DFT (PBEsol) predicts that H atoms randomly occupying interstitial sites in AlNi (Pm-3m, cubic) (concentration of 2.8 per 100 host sites) has a typical spacing from one hydrogen atom to the closest other hydrogen atom of 4.72 Å, a typical separation of H from its nearest Al neighbour of 2.05 Å, a typical separation of H from its nearest Ni neighbour of 1.58 Å, a typical spacing from one aluminum atom to the closest other aluminum atom of 2.84 Å, a typical separation of Al from its nearest Ni neighbour of 2.46 Å and a typical spacing from one nickel atom to the closest other nickel atom of 2.85 Å.

DFT (PBEsol) predicts that the Σ31 (7-32)[11-2] symmetric tilt grain boundary in bcc W (remark: not checked against measurements) has an ideal work of separation of 5.43 J m-2.

r2SCAN+rVV10 predicts that HfCl4 adsorbed on β-Si3N4(10-10) with 4.5 NH2 and 4.5 NH per nm² (coverage 0.76 per nm², intact) has a net atoms-in-molecules (Bader) charge on the adsorbate of -0.21 e and a change in vacuum level on adsorption of 1.77 eV.

r2SCAN+rVV10 predicts that polar orthorhombic (Pca21) HfO2 ((111) film, -1% epitaxial strain) has an average dynamical charge of Hf, Born (transverse) of 5.21 e and an average dynamical charge of O, Born (transverse) of -2.60 e.

transition-state theory on HSE06-D3(BJ)//r2SCAN+rVV10 predicts that the reaction O-H* + Zr(NMe2)4 → O-Zr(NMe2)3* + HNMe2 (Zr(NMe2)4 = tetrakis(dimethylamido)zirconium) at a full inhibitor layer of (dimethylamino)trimethylsilane (bound by SiMe3(NMe2) + H* → SiC3H9* + C2H7N; 2.8 per nm²) on amorphous SiO2 surface with an OH density of 4.1 nm⁻² (supercell area 1.45 nm², p_gas = 10 Pa) (remark: not checked against measurements; one patch of a glass that a learned potential made; the slab has a lower form; with estimated vibrations) has a base-10 logarithm of the per-site net rate in s⁻¹ at 150 °C, assuming no competing reactions of -17.8, a base-10 logarithm of the per-site net rate in s⁻¹ at 250 °C, assuming no competing reactions of -15.6 and a base-10 logarithm of the per-site net rate in s⁻¹ at 350 °C, assuming no competing reactions of -14.1.

r2SCAN+rVV10 gives the reaction Ru(tmm)(CO)3 → Ru(tmm)(CO)2* + CO* (Ru(tmm)(CO)3 = tricarbonyl(trimethylenemethane)ruthenium) at a full inhibitor layer of pyridine (bound by pyridine → C5H4N* + ½ H2; 4.7 per nm²) on clean Cu(111) (A = 1.48 nm² per cell) (remark: a surface atom is drawn up, over an unknown barrier; an unconfirmed saddle) a Bader partial charge on the reacting Cu atom in the transition-state structure of 0.36 e, a Bader partial charge on the reacting Ru atom in the transition-state structure of 0.82 e and a Bader partial charge on the reacting C atom in the transition-state structure of 0.87 e.

optB86b-vdW on r2SCAN geometries gives Ni solute in TiN (Fm-3m, cubic) (chemical-potential range limited by precipitation of the pure elements or by vacancies forming spontaneously, without other compounds as competing phases) (remark: the same calculation in r2SCAN missed its lab check) an equilibrium activation energy Q for diffusion via N vacancies in the Ti-rich limit, measured from its lowest-energy site of 2.75 eV and an equilibrium E_a for N-vacancy-assisted diffusion from the ground-state site, N-rich of 8.85 eV.

RPBE//rev-vdW-DF2 predicts that the reaction Al(N(CH3)2)3Cl* → Al(N(CH3)2)3* + Cl* on Al-terminated θ-CuAl2(001) (remark: this method puts whole depositions too far uphill) has a Δ_rE for separately adsorbed species of -0.09 eV.

PBEsol + Boltzmann transport with a constant mean free path gives MgAl2 (I41/amd) (r2SCAN structure) (remark: the same calculation in r2SCAN missed its lab check) a normal Hall coefficient at 295 K (low field along a, negative for n-type conduction) of 0.066 ×10⁻¹⁰ m³/C, an ordinary Hall coefficient R_0 in the low-field limit (T = 295 K, H ∥ c, negative for electrons) of -0.766 ×10⁻¹⁰ m³/C and an orientationally averaged weak-field ordinary Hall coefficient at 295 K of -0.212 ×10⁻¹⁰ m³/C.

r2SCAN-D4//ωB97X-D3(BJ) gives the gas-phase dissociative ionization e⁻ + ZrMe(OMe) → ZrMe⁺ + OCH3 + 2 e⁻ (remark: not checked against measurements; a ground state's spin is unsure) a reaction threshold energy from thermochemistry at 0 K of 11.05 eV.

transition-state theory on ωB97M-V//PBE0-D3(BJ) predicts that the gas-phase reaction GaCl2(OiPr) → GaCl2(OH) + propene (remark: not checked against measurements) has a log10 k∞ (s⁻¹) at 200 °C of -13.2, a log10 k∞ (s⁻¹) at 300 °C of -8.4 and a log10 k∞ (s⁻¹) at 400 °C of -5.1.

TASK on r2SCAN geometries predicts that β-Ga2O3 (space group C2/m) doped with 1.6×10²¹ cm⁻³ Mo (4.17% substitution on the Ga sublattice) (periodic supercell, dopant charge state q = 0, site next to 6 O, undoped r2SCAN cell parameters, SOC not included) (remark: not checked against measurements) has a computed mean energy of the lowest majority-spin impurity band in the gap (above the valence band edge) of 2.52 eV, a computed bottom of the lowest majority-spin impurity band in the gap (above the valence band edge) of 2.48 eV, a computed top of the lowest majority-spin impurity band in the gap (above the valence band edge) of 2.54 eV, an electron filling of the lowest-lying majority-spin impurity band within the bandgap of 100 %, a share on Mo of the lowest majority-spin impurity band in the gap of 82 % and a share on Mo's neighbors of the lowest majority-spin impurity band in the gap of 10 %.

r2SCAN + Boltzmann transport with a constant mean free path predicts that LiB (P63/mmc, hexagonal) (crystal structure from r2SCAN) (remark: not checked against measurements; the lattice has imaginary phonons at 295 K in one or more functionals) has a Δρ_⊥/ρ_0 (orbital, averaged over three axes, Bλ = 100 T·nm) of 1.5 %, a Δρ_⊥/ρ_0 (orbital, averaged over three axes, Bλ = 1000 T·nm) of 40 %, a relative resistivity change from orbital motion in a longitudinal magnetic field, averaged over three axes at Bℓ = 100 T nm of 0.89 % and a relative resistivity change from orbital motion in a longitudinal magnetic field, averaged over three axes at Bℓ = 1000 T nm of 15 %.

HSE06 hybrid DFT predicts that B2 RuSc (Pm-3m, cubic) (remark: not checked against measurements) has a total Fermi surface area, summed over both spins of 42.1 Å⁻², an average Fermi velocity of 9.47 ×10⁵ m/s and an electronic density of states at the Fermi energy, N(E_F) of 0.457 states/(eV atom).

r2SCAN meta-GGA predicts that an O atom (bonded to 2 In and 2 Zn; 2.84 Å from the defect) at interstitial H (charge +1; as a hydroxyl; nearest metals Zn at 2.1 Å, Zn at 2.4 Å, In at 2.6 Å, In at 2.7 Å and Zn at 2.7 Å) in amorphous In-Zn oxide (In:Zn = 1:3) (remark: not checked against measurements; a learned potential made the glass; includes a lasting rearrangement of the glass; without the cell's charged background, about 0.2 eV higher per unit of positive charge; with the core hole its sign may differ) has an initial-state ΔBE(O 1s) vs. the O mean in the defect-free film of 0.34 eV and an initial-state contribution to the O 1s binding energy shift, referenced to the same atom with no defect present of -0.05 eV.

r2SCAN+rVV10 predicts that the reaction C6H18NSi2* + H2O → SiMe3(NHSiMe3) + OH* at a full inhibitor layer of hexamethyldisilazane (bound by SiMe3(NHSiMe3) → Si2C6H18N* + ½ H2; 1.9 per nm²) on clean Ru(0001) (A = 1.57 nm² per cell) (remark: this method missed its lab check on layers' densities and losses) has an E_a from the adsorbed state of 0.81 eV, a ΔE_TS (vs. separated reactants) of 0.25 eV, a largest barrier from a minimum on the path itself of 1.22 eV, an adsorbed-product state energy with respect to the isolated reactants of -0.23 eV, a net reaction energy with reactants and products at infinite separation of 0.75 eV and a product desorption energy of 0.98 eV.

HSE06 ΔSCF on r2SCAN geometries predicts that an In atom (with a share of the trapped electrons; neighbours O at 2.22, 2.27, 2.31 and 2.62 Å; nearest metal Zn at 2.91 Å; 2.6 Å from the defect) at an O vacancy holding one H (charge -1; as H on metal; the missing O was bonded to 4 In; nearest metals In at 1.7 Å, In at 2.2 Å, In at 2.3 Å, In at 2.6 Å and In at 3.7 Å) in amorphous In-Ga-Zn oxide (In:Ga:Zn = 5:1:6) (remark: not checked against measurements; a learned potential made the glass; it may ionize in a larger cell; metals trap two of the electrons, and in HSE06 such forms are almost never as stable as charge +1; without the cell's charged background, about 0.2 eV higher per unit of positive charge) has an In 3d BE shift vs. mean In BE of the defect-free film of -0.78 eV.

r2SCAN-D4//ωB97X-D3(BJ) gives the gas-phase dissociation BCl2(acac) → BCl2 + acac (acac: acetylacetonato) (remark: not checked against measurements) a ΔE_diss(0 K) of 5.49 eV.

B2GP-PLYP-D3(BJ)//ωB97X-D3(BJ) predicts that the gas-phase dissociative ionization e⁻ + Si2Me6 → SiMe3⁺ + SiMe3 + 2 e⁻ (remark: not checked against measurements) has a reaction threshold energy from thermochemistry at 0 K of 9.54 eV.

detailed balance with unit sticking on r2SCAN+rVV10//rev-vdW-DF2 gives Mo(CH2CHCH2)Cp(CO)2 adsorbed on Mo(110) (remark: the same calculation in rev-vdW-DF2 missed its lab check on binding energies) a log10 k_des (s⁻¹) at 200 °C of -41.9, a log10 k_des (s⁻¹) at 300 °C of -31.0 and a log10 k_des (s⁻¹) at 400 °C of -23.4.

ωB97M-V/SMD//B3LYP-D4 with 12 explicit outer waters and a learned potential's vibrations predicts that the aqueous conversion of [CeF2(OH)(H2O)3] (octahedral, doublet) to [CeF2(OH)(H2O)5] (dodecahedral, doublet) (balanced by liquid water) (remark: not checked against measurements; unsure by about 10 kJ/mol) has a standard Gibbs energy change (ΔG°, 25 °C) of 7.0 kJ mol⁻¹.

DD-RSH-CAM gives a W atom occupying a Zr lattice site (W_Zr) in ordered Hf0.5Zr0.5O2 (P-1, triclinic) (ordered alloy) a d_min(W–O), q = +2 of 1.84 Å, a tungsten displacement from the lattice site in the +2 charge state of 0.04 Å, a d_min(W–O), q = +1 of 1.91 Å, a tungsten displacement from the lattice site in the +1 charge state of 0.04 Å, a d_min(W–O), q = 0 of 2.02 Å and a tungsten displacement from the lattice site in the 0 charge state of 0.05 Å.

r2SCAN ΔSCF on r2SCAN+rVV10 geometries predicts that an O atom (bonded to H and C, and to Ir of the surface) of intact adsorbed CF3COOH on Ir(111)-(2×2) with 0.25 ML of O in fcc sites (θ = 0.98 nm⁻²) (remark: not checked against measurements; at best metastable, as a reacted form is lower; a bond of the surface opens) has an oxygen 1s binding energy plus the work function of the adsorbate-free surface, relative to the 1s binding energy of oxygen bonded to hydrogen and carbon in CF3COOH vapor of -4.22 eV, an initial-state part of the O 1s shift (relative to O bonded to H and C in gaseous CF3COOH, after adding the adsorbate-free surface's work function) of -0.28 eV and a final-state (screening) part of the O 1s shift (relative to O bonded to H and C in gaseous CF3COOH, after adding the adsorbate-free surface's work function) of -3.94 eV.

r2SCAN + Landauer transport predicts that the CsCl-type IrAl(110) / 4 atomic planes of hcp Ru(0001) / CsCl-type IrAl(110) junction (layers bottom-up, 5:10:5 surface cells, max. strain 3.2%, close-packed directions parallel) (remark: this method missed its lab check on sharp joins of pure metals; an idealized interface) has a specific resistance of 8.95 fΩ m², a mean electron reflection probability of 73.4 % and a ballistic Landauer conductance per unit area of 0.08195 ×10¹⁵ S/m².

TASK predicts that a Ga vacancy plus added H near the amorphous Al2O3/amorphous InGa3Zn2O8 interface (2.2 Å from interface 1 on the amorphous InGa3Zn2O8 side) (remark: one site in one model; the glass itself may hold the carrier; includes a wider rearrangement of the stack; the same calculation in HSE06 missed its lab check) has a (+2/+1) charge transition level above the VBM of amorphous InGa3Zn2O8 of 0.45 eV and a (+1/0) charge transition level above the VBM of amorphous InGa3Zn2O8 of 0.41 eV.

ωB97M(2) with measured sublimation enthalpies and rev-vdW-DF2's formation energy of the solid gives the reaction NiCp(NO)(g) + 2 SiH3N(CH3)2(g) → NiSi2(s) + 2 CH3NCH2(g) + 2 C2H2(g) + CO(g) + 9/2 H2(g) + 1/2 N2(g) (remark: the same calculation in ωB97M-V missed its lab check) a heat of reaction at 298 K (ΔH) of 4.07 eV.

r2SCAN meta-GGA gives an O atom (bonded to 1 In, 1 Ga and 1 Zn; 2.83 Å from the defect) at interstitial H (charge -1; as H on metal; nearest metals Ga at 1.7 Å, Zn at 1.8 Å, Zn at 2.7 Å, Ga at 3.0 Å and Ga at 3.1 Å) in amorphous oxide with a metal composition of In:Ga:Zn = 2:2:1 (remark: such values missed their lab check; a learned potential made the glass; usually not the lowest form at this charge) a ¹⁷O quadrupole coupling C_Q (eQV_zz/h) of 4.67 MHz and an EFG tensor asymmetry of 0.89.

PBE0-D3(BJ) on r2SCAN+rVV10 geometries predicts that the reaction Si-O + H2 → Si-H + H-O of one molecule with one Si-O bond in Si30C10O55H30 supercell representing OSG (SiCOH) with 1 terminal methyl per 3 Si (one typical bond, r = 1.61 Å, θ(Si–O–Si) = 132°, nearest neighbors of attacked Si: 4 O, of leaving O: 2 Si) (remark: the glass is a bond-switching model) has a computed zone-center band gap of the bare supercell before adding the molecule of 8.00 eV, a computed band gap E_g of the simulation cell (Γ point, pre-reactive complex) of 8.04 eV, a computed supercell bandgap at the Γ point in the transition state of 7.16 eV and a computed Γ-point band gap of the product supercell of 8.00 eV.

LAK on r2SCAN geometries predicts that an O atom (bonded to 1 Ga and 2 Zn; 2.50 Å from the defect) at interstitial H (charge -1; as H on metal; nearest metals Zn at 1.7 Å, In at 2.0 Å, Zn at 2.5 Å, Ga at 3.1 Å and Zn at 3.1 Å) in amorphous oxide with a metal composition of In:Ga:Zn = 1:1:2 (remark: such values missed their lab check; a learned potential made the glass; usually not the lowest form at this charge) has a ¹⁷O quadrupole coupling C_Q (eQV_zz/h) of 4.74 MHz.

HSE06 on r2SCAN geometries predicts that a Ga atom (neighbours O at 1.84, 1.85 and 1.91 Å; nearest metal Ga at 2.96 Å; 1.61 Å from the defect) with the most spin in its sphere at an O vacancy (charge +1; the missing O was bonded to 1 Ga and 3 Zn; nearest metals Ga at 1.6 Å, Zn at 2.3 Å, Zn at 2.4 Å, Zn at 2.5 Å and Ga at 3.5 Å) in amorphous Ga-Zn oxide (Ga:Zn = 1:2) (remark: not checked against measurements; a learned potential made the glass; this method's Ga and In couplings were 30 to 70% too small in two measured radicals; the isotropic part lacks core polarization; this form is never the stable one in HSE06) has an isotropic ⁶⁹Ga hyperfine interaction A_iso of 1882 MHz, a ⁶⁹Ga principal HFCC (smallest in magnitude) of 1808 MHz, an intermediate-magnitude ⁶⁹Ga A-tensor principal component of 1810 MHz and a principal ⁶⁹Ga HFCC (largest in magnitude) of 2028 MHz.

HSE06-D3(BJ)//r2SCAN+rVV10 gives the etch step (*Si)GeH2Cl + HF(g) → *SiH + GeH2ClF(g) (HF breaking the last Ge-Si back bond) on H-Si(111) surface with each top Si atom singly terminated (simulation cell of 1.15 nm²) (remark: not checked against measurements) an energy change on adsorption of the intact reactant (negative if bound) of -0.29 eV, a reaction energy ΔE_r (free reactants → free products) of 0.22 eV, a reaction energy ΔE_r (free reactants to adsorbed products, desorption excluded) of -0.03 eV and a desorption energy of the gas-phase product of 0.25 eV.

HSE06 on r2SCAN+rVV10 geometries predicts that beryllium-doped HfO2, monoclinic P21/c polymorph, 3.12% cation-site substitution, 1.56% of O sites vacant as compensation (0 GPa, Hf31BeO63 quasirandom supercell, single configuration) (remark: not checked against measurements) has a shift of the highest occupied level from its position in the polar Pca2_1 phase, using anion alignment of 0.04 eV and a lowest unoccupied level relative to that of the polar Pca21 phase, aligned at the anions of 0.03 eV.